Tl4PtS2Cl2 in Pbam / r2SCAN meta-GGA / formation energy from the elements -0.76 eV per atom